Simulation summary

1. melt-quenched amorphous 43.2SnO2–33.3ZnO–12.3Al2O3–11.1Ga2O3 (mol%): r2SCAN+rVV10 (remark: a learned potential made the glass) mass density ρm 5.535 g/cm^3, E 125 GPa, average coordination number of the cations 4.99, average bond length d_avg 1.973 Å, formation energy per atom (E_form) -2.04 eV/atom
2. melt-quenched amorphous 73.4SiO2–13.9B2O3–7.6Na2O–5.1P2O5 (mol%): r2SCAN+rVV10 (remark: a learned potential made the glass) mass density ρm 2.243 g/cm^3, E 49.4 GPa, average coordination number of the cations 3.98, average bond length d_avg 1.711 Å, formation energy per atom (E_form) -2.77 eV/atom
3. melt-quenched amorphous As41Ge28Se31: r2SCAN+rVV10 (remark: a learned potential made the glass) mass density ρm 4.673 g/cm^3, E 28.3 GPa, average coordination number 2.96, average bond length d_avg 2.448 Å, formation energy per atom (E_form) -0.0285 eV/atom
4. amorphous Si67Zr24B9 oxynitride with 16% N: r2SCAN+rVV10 (remark: a learned potential made the glass) mass density ρm 3.080 g/cm^3, E 88.8 GPa, average coordination number of the cations 4.24, average bond length d_avg 1.765 Å, formation energy per atom (E_form) -2.71 eV/atom
5. melt-quenched amorphous Ga19Si12Te69: r2SCAN+rVV10 (remark: a learned potential made the glass) mass density ρm 5.043 g/cm^3, E 21.3 GPa, average coordination number 2.84, average bond length d_avg 2.633 Å, formation energy per atom (E_form) -0.109 eV/atom
6. amorphous Ge37As20S24Se19: r2SCAN+rVV10 (remark: a learned potential made the glass) mass density ρm 4.165 g/cm^3, E 31.1 GPa, average coordination number 2.92, average bond length d_avg 2.395 Å, formation energy per atom (E_form) -0.112 eV/atom
7. amorphous In45Sn38Si17 oxide: r2SCAN+rVV10 (remark: a learned potential made the glass) mass density ρm 6.069 g/cm^3, E 105 GPa, average coordination number of the cations 5.39, average bond length d_avg 2.056 Å, formation energy per atom (E_form) -1.98 eV/atom
8. amorphous Ga8In7Te85: r2SCAN+rVV10 (remark: a learned potential made the glass) mass density ρm 5.656 g/cm^3, E 19.9 GPa, average coordination number 2.66, average bond length d_avg 2.808 Å, formation energy per atom (E_form) -0.0367 eV/atom
9. melt-quenched amorphous Sb28Ga13Se59: r2SCAN+rVV10 (remark: a learned potential made the glass) mass density ρm 5.049 g/cm^3, E 23.0 GPa, average coordination number 2.77, average bond length d_avg 2.567 Å, formation energy per atom (E_form) -0.329 eV/atom
10. melt-quenched amorphous 77.3TiO2–14.7Nb2O5–8La2O3 (mol%): r2SCAN+rVV10 (remark: a learned potential made the glass) mass density ρm 4.457 g/cm^3, E 107 GPa, average coordination number of the cations 5.91, average bond length d_avg 2.048 Å, formation energy per atom (E_form) -3.26 eV/atom
11. melt-quenched amorphous 68.2HfO2–9.1Al2O3–18.2ZrO2–4.5La2O3 (mol%): r2SCAN+rVV10 (remark: a learned potential made the glass) mass density ρm 7.707 g/cm^3, E 142 GPa, average coordination number of the cations 6.18, average bond length d_avg 2.110 Å, formation energy per atom (E_form) -3.65 eV/atom
12. melt-quenched amorphous 87La2O3–13Al2O3 (mol%): r2SCAN+rVV10 (remark: a learned potential made the glass) mass density ρm 5.985 g/cm^3, E 82.4 GPa, average coordination number of the cations 6.23, average bond length d_avg 2.407 Å, formation energy per atom (E_form) -3.62 eV/atom
13. melt-quenched amorphous Sb34S43Se23: r2SCAN+rVV10 (remark: a learned potential made the glass) mass density ρm 4.285 g/cm^3, E 19.4 GPa, average bond length d_avg 2.512 Å, formation energy per atom (E_form) -0.140 eV/atom
14. melt-quenched amorphous Ge15Si15Sb14Se28.6S27.4: a learned potential ρ_mass 3.606 g/cm^3, number of atoms per unit volume 34.20 atoms/nm³, average coordination number 2.768
15. a-Fe57B27Co16: r²SCAN (remark: a learned potential made the glass) mass density ρm 7.410 g/cm^3, average coordination number 12.1, average bond length d_avg 2.414 Å, formation energy per atom (E_form) -0.0180 eV/atom
16. melt-quenched amorphous Ge30Sn7Te63: r2SCAN+rVV10 (remark: a learned potential made the glass) mass density ρm 5.546 g/cm^3, E 24.7 GPa, average coordination number 2.79, average bond length d_avg 2.752 Å, formation energy per atom (E_form) 0.0200 eV/atom